- AlGaMgO4 (R3m), Ge substituting for Al, 1 in 4: PW91 (remark: doubtful: it includes the strain energy of another functional's geometry) energy of substitution 4.34 eV
- Ti₆Pt₇Al₁₆ (No. 225), aluminum-site cadmium (Cd_Al) (12-fold site), 1/16 substitution: DFT (PBE) (remark: doubtful) energy of substitution 1.76 eV
- Pt (Fm-3m), Cu substituting for Pt, 1 in 27: DFT-LDA (remark: doubtful: it includes the strain energy of another functional's geometry) energy of substitution -0.41 eV
- Y₃AlN₄ (No. 166), nitrogen-site oxygen (O_N) (next to 6 Y), 1/16 substitution: DFT (PBEsol) energy of substitution -3.21 eV
- Ca₂AsCl (No. 156), chlorine-site selenium (Se_Cl), 1/9 substitution: DFT (PBE) (remark: doubtful: it includes the strain energy of another functional's geometry) energy of substitution 1.69 eV
- Ta₂NbN₃ (No. 143), niobium-site lead (Pb_Nb) (3-fold site), 1/6 substitution: DFT (PBEsol) energy of substitution 5.44 eV
- AgCuGa₂Se₄ (No. 82), silver-site zinc (Zn_Ag), 1/4 substitution: DFT (PBE) energy of substitution 0.00 eV
- double perovskite Ba2MgWO6 (Fm-3m), Sb substituting for Mg, 1 in 4: DFT-LDA (remark: doubtful: it includes the strain energy of another functional's geometry) energy of substitution 6.63 eV
- NaMnO₂ (No. 13), manganese-site zinc (Zn_Mn), 1/8 substitution: RPBE (remark: doubtful: it includes the strain energy of another functional's geometry) energy of substitution 1.77 eV
- orthorhombic ZnSiN₂ (No. 33), silicon-site aluminum (Al_Si), 1/8 substitution: DFT (PBE) energy of substitution 1.88 eV
- 2H-SnS₂, sulfur-site iodine (I_S), biaxial ε∥ = +1.6% on (0001), doping level 1/18: SevenNet-l3i5 (machine-learned potential) (remark: doubtful: it includes the strain energy of another functional's geometry) energy of substitution -0.14 eV
- chalcopyrite CuInSe2 (I-42d), Si substituting for In, 1 in 8: DFT (PBEsol) energy of substitution 1.46 eV
- B₃C₆PN₂ (No. 1), nitrogen-site oxygen (O_N) (site 2 of 2), 1/8 substitution: SevenNet-l3i5 (machine-learned potential) energy of substitution -0.75 eV
- GaAl₆P₇ (No. 8), aluminum-site cadmium (Cd_Al) (site 3 of 6), 1/18 substitution: r2SCAN meta-GGA (remark: doubtful) energy of substitution 2.25 eV
- rock-salt MgO, magnesium-site antimony (Sb_Mg), 1/16 substitution: SevenNet-0 (machine-learned potential) energy of substitution 7.91 eV
- Sn₂ZrTiO₆ (No. 160), zirconium-site indium (In_Zr), 1/4 substitution: r2SCAN meta-GGA (remark: doubtful: it includes the strain energy of another functional's geometry) energy of substitution 6.59 eV
- La₄Se₃S (No. 221), sulfur-site iodine (I_S), 1/4 substitution: r2SCAN meta-GGA energy of substitution 2.18 eV
- α-CdSO4 (Pmn21), Ga substituting for Cd, 1 in 4: DFT-LDA (remark: doubtful: it includes the strain energy of another functional's geometry) energy of substitution 0.93 eV
- CuNiS₂ (No. 156), nickel-site platinum (Pt_Ni) (site 3 of 3), 1/9 substitution: DFT (PBEsol) energy of substitution 0.47 eV
- MoAs (No. 194), molybdenum-site antimony (Sb_Mo) (site 2 of 2), 1/16 substitution: DFT (PBE) (remark: doubtful: it includes the strain energy of another functional's geometry) energy of substitution 3.51 eV
- Au₅CuSn₆ (No. 12), gold-site gallium (Ga_Au) (site 1 of 3), 1/15 substitution: PET-OMAD-S (machine-learned potential) energy of substitution 0.43 eV
- WMoSi4 (P2), Ga substituting for Si (site 4 of 8), 1 in 24: DFT (PBE) energy of substitution 0.13 eV
- Mg₃Zn₅O₈ (No. 156), zinc-site gallium (Ga_Zn) (site 5 of 5), 1/15 substitution: DFT (PBE) (remark: doubtful: it includes the strain energy of another functional's geometry) energy of substitution 0.26 eV
- Cu2O (Pn-3m), Pd substituting for Cu, 1 in 16: r2SCAN meta-GGA (remark: doubtful: it includes the strain energy of another functional's geometry) energy of substitution 0.51 eV
- BSb (F-43m), Be substituting for B, 1 in 16: r2SCAN meta-GGA energy of substitution -0.19 eV
- ZrHfO₄ (No. 115), hafnium-site tantalum (Ta_Hf), 1/4 substitution: BLYP (remark: doubtful: it includes the strain energy of another functional's geometry) energy of substitution 3.65 eV
- W₄SeTe₇ (No. 156), tungsten-site antimony (Sb_W) (site 2 of 4), 1/12 substitution: optB88-vdW (remark: doubtful: it includes the strain energy of another functional's geometry) energy of substitution 2.94 eV
- Pt₂PdNiSi₄ (No. 6), nickel-site iron (Fe_Ni), 1/4 substitution: RPBE (remark: doubtful: it includes the strain energy of another functional's geometry) energy of substitution 0.11 eV
- Ag3AsS4 (P-43m), Ge substituting for As, 1 in 4: PET-MAD-S 1.6 (machine-learned potential) energy of substitution -1.06 eV
- HfZrSe3Te (Pm), Nb substituting for Zr, 1 in 4: PBE+D3(BJ) energy of substitution 1.95 eV
- PtHg₄ (No. 229), platinum-site nickel (Ni_Pt), 1/5 substitution: r2SCAN meta-GGA (remark: doubtful: it includes the strain energy of another functional's geometry) energy of substitution 0.72 eV
- Ba2GeSe2Te2 (P21/m), I substituting for Te (site 2 of 2), 1 in 8: rSCAN (remark: doubtful: it includes the strain energy of another functional's geometry) energy of substitution -0.21 eV